DFT results

AgScSe$_{2}$ (space group P3m1) by HSE06 => calculated smallest valence-to-conduction band separation at the same k-point 2.45 eV
Gd$_{6}$WO$_{12}$ (space group R-3) by HSE06 => calculated smallest valence-to-conduction band separation at the same k-point 4.62 eV, crystallographic density D$_{x}$ 8.18 g/cm3, energy above the convex hull of competing phases -15 meV atom⁻¹
CsNd$_{3}$Se$_{4}$ (space group P6$_{3}$/mmc) by r2SCAN+rVV10 (remark: 4f moments left out) => magnetic moment 0.0 μB/atom
MgSb$_{2}$Se$_{4}$ (space group C2/m) by HSE06 => calculated smallest valence-to-conduction band separation at the same k-point 1.65 eV
Cu$_{2}$ZnSiSe$_{4}$ (copper zinc silicon selenide) (space group Pmn2$_{1}$) by ensemble Monte Carlo (on r2SCAN's valleys corrected by HSE06) => electron peak velocity v$_{peak}$ 1.51 10⁷ cm/s, mean electron velocity over the first 50 nm of travel (E = 100 kV/cm) 3.16 10⁷ cm/s, drift velocity of electrons in an electric field of 100 kV/cm 0.91 10⁷ cm/s
BiNbO4 (space group P-1) by r2SCAN => crystallographic density D$_{x}$ 7.36 g/cm3, energy above the convex hull of competing phases 7 meV atom⁻¹, crystal binding energy relative to isolated atoms 5.62 eV per atom [measured: BiNbO4 (phase not stated): density 7.297 g/cm³ (from XRD lattice parameters)]
RbAg$_{3}$Al$_{2}$ (110) surface (space group Cmcm) by r2SCAN => surface formation energy 0.6 J/m2
Sc$_{2}$GeCl$_{2}$ (space group R-3m) by r2SCAN+D4 => modulus of rigidity 17 GPa, E 43 GPa
2H-YCuO2 (space group P63/mmc) by r2SCANh, of the electrons alone, at long wavelengths => birefringence Δn 0.153, refractive index (RI) 2.076
tetragonal chalcocite (dicopper sulfide), temperature: 900, bands: hse06, carriers: electrons, doping: 19 by perturbation theory (r2SCAN) => ε$_{∞}$ (AMSET input) 11.7
Ag$_{2}$GeSeS$_{2}$ (100) surface (space group Cc) by r2SCAN => surface formation energy 0.1 J/m2
Mn5Cr4O12 (space group P-1) by r2SCAN+U => modulus of rigidity 60 GPa, E 161 GPa
NaInSe$_{2}$ (space group R-3m) by Boltzmann equation in r2SCAN+rVV10 => fraction of the phonon thermal conductivity carried by interband tunneling at 300 K (r2SCAN BTE) 8.00 %, highest-to-lowest directional ratio of lattice thermal conductivity κ$_{l}$ at 300 K obtained by solving the BTE with r2SCAN force constants 1.93, 300 K lattice thermal conductivity (LTC) in the lowest-κ direction from r2SCAN Boltzmann transport calculations 1.39 W/(m·K), mean relative phonon linewidth at 300 K (BTE, r2SCAN) 3.20 %, r2SCAN BTE lattice thermal conductivity at 300 K, averaged over x, y and z 2.25 W/(m·K)
CaAg$_{6}$Ge$_{2}$ (space group P-3m1) by r2SCAN+rVV10 => modulus of rigidity 25 GPa, E 67 GPa
KNiIO$_{6}$ (potassium nickel(IV) periodate) (space group P312), (10-11) surface plane, non-spin-polarized by r2SCAN+U (remark: may be polar) => surface formation energy 0.7 J/m2
Li$_{4}$Sn$_{3}$ (space group Immm) by r2SCAN => crystallographic density D$_{x}$ 4.56 g/cm3, energy above the convex hull of competing phases 14 meV atom⁻¹, crystal binding energy relative to isolated atoms 2.65 eV per atom, density of states at the Fermi energy 0.27 per eV per atom
melilite-type dibarium magnesium disilicate by r2SCAN => high-frequency dielectric constant ε$_{∞}$ (r2SCAN) 2.82
K$_{2}$ZnSnTe$_{4}$ (space group I-42m) by r2SCAN+rVV10 => modulus of rigidity 14 GPa, E 35 GPa
YSnGe (space group Cmcm) by r2SCAN+rVV10 => ΔH$_{f}$ -0.7 eV per atom
Ba2S3 (space group I41md) by r2SCAN+U+rVV10 => modulus of rigidity 18 GPa, E 46 GPa
α-MoSi2 (space group I4/mmm), (101) surface by r2SCAN+rVV10 => surface formation energy 2.6 J/m2
TiOF (titanium(III) oxyfluoride) (space group Pmmn) by rev-vdW-DF2 => V/N 12 A^3/atom
K2Zn3SnP4 (space group C222) by TASK => calculated direct–fundamental bandgap difference (TASK) 0.00 eV
Mg$_{3}$ZnS$_{4}$ (space group P-43m) by HSEsol => calculated energy band gap 4.0 eV